Simulation summary

Calculations on TiLu2O5 (C2/c) with r2SCAN meta-GGA yield a calculated E_g of 3.31 eV.